* reaction MoO* → Mo* + O* on Mo(110) precovered with 10.7 O per nm², 1.12 nm² cell: optB88-vdW//rev-vdW-DF2 (remark: the same calculation in rev-vdW-DF2 missed its lab check on clean surfaces' barriers; the layer rearranges into a higher form than its reference, and a lower one may exist; an adsorbed state may be short-lived; the layer has a lower arrangement that the search missed; the saddle has no imaginary mode on a rigid slab) activation energy from the adsorbed reactant 0.91 eV
* bond cleavage in CH3CH* yielding CH3C* + H* on ε-TaN(10-11) terminated by N atoms: optB88-vdW//rev-vdW-DF2 (remark: the same calculation in rev-vdW-DF2 missed its lab check) activation energy from the adsorbed reactant 0.39 eV
* decomposition of adsorbed Al(CH3)2F to adsorbed Al(CH3)F and adsorbed CH3 on Al/Rh-terminated RhAl(110): r²SCAN+rVV10//rev-vdW-DF2 (remark: the same calculation in rev-vdW-DF2 missed its lab check) activation energy from the adsorbed reactant 0.01 eV, apparent activation energy relative to the gas-phase reactant -2.00 eV
* CCH2OH* → CCHOH* + H* on Ru(0001): r²SCAN+rVV10//rev-vdW-DF2 (remark: the same calculation in rev-vdW-DF2 missed its lab check) activation energy from the adsorbed reactant 0.13 eV
* CH3CH2I* → CH2CH2I* + H* on Rh(111): optB88-vdW//rev-vdW-DF2 (remark: the same calculation in rev-vdW-DF2 missed its lab check; a reactant or product has no intact minimum; further bonds break past the saddle) activation energy from the adsorbed reactant 0.20 eV, apparent activation energy relative to the gas-phase reactant -1.12 eV
* reaction Sc(Me-amd)3* → Sc(Me-amd)2* + Me-amd* on Al/Sc-terminated Al3Sc(111), Me-amd: N,N'-dimethylacetamidinate: optB88-vdW//rev-vdW-DF2 (remark: the same calculation in rev-vdW-DF2 missed its lab check) activation energy from the adsorbed reactant 0.17 eV, apparent activation energy relative to the gas-phase reactant -2.63 eV
* the reaction CH3NC* → CH3N* + C* on Al-terminated γ-TiAl(110): RPBE//rev-vdW-DF2 activation energy from the adsorbed reactant 0.90 eV
* c-[C(CHC)CHCHCHCH]* → CHCHCHCHCCHC* on Ir(111): RPBE//rev-vdW-DF2 activation energy from the adsorbed reactant 1.26 eV
* CH3I* → CH3* + I* on W(110): RPBE//rev-vdW-DF2 activation energy from the adsorbed reactant 0.36 eV, apparent activation energy relative to the gas-phase reactant -0.17 eV
* reaction cyclo[CH2CH2CH2CHCH]* → cyclo[CH2CH2CHCHCH]* + H* on Si-terminated TiSi(210) (axes b < c < a): rev-vdW-DF2 (remark: this method missed its lab check) activation energy from the adsorbed reactant 0.71 eV, apparent activation energy relative to the gas-phase reactant -0.14 eV
* cleavage of CCHCHCHC* into CHCHCHC* and adsorbed carbon on θ-CuAl2(001) terminated by Al: rev-vdW-DF2 (remark: this method missed its lab check) activation energy from the adsorbed reactant 1.35 eV
* reaction SiN(C(CH3)(NCH3))(CH3)* → Me-amd* + Si* on Sc/Si-terminated ScSi(010) (axes c < a < b), Me-amd: N,N'-dimethylacetamidinate: RPBE//rev-vdW-DF2 (remark: the program warned about an electronic state) activation energy from the adsorbed reactant 0.06 eV
* CH2CHCHCCH2* dissociation to CH2CCHCCH2* and H* on NiSi(010) with mixed Ni/Si termination (indexed with b < a < c): rev-vdW-DF2 (remark: this method missed its lab check; only an estimate, as no saddle converged) activation energy from the adsorbed reactant 1.00 eV, apparent activation energy relative to the gas-phase reactant -2.39 eV
* reaction Ti(N(CH3)2)Cl* → TiCl* + N(CH3)2* on Si-terminated C49-TiSi2(021) (axes a < c < b): r²SCAN+rVV10//rev-vdW-DF2 (remark: the same calculation in rev-vdW-DF2 missed its lab check) activation energy from the adsorbed reactant 0.31 eV
* cleavage of hydrogen from surface-bound SiHBr2, with SiBr2 and H both staying adsorbed, on TaSi2(10-12) terminated by silicon: RPBE//rev-vdW-DF2 activation energy from the adsorbed reactant 0.20 eV
* reaction Mo(N(CH3)2)3(NH3)* → Mo(N(CH3)2)3* + NH3* on Mo/N-terminated β-Mo2N(001): rev-vdW-DF2 (remark: this method missed its lab check) activation energy from the adsorbed reactant 0.73 eV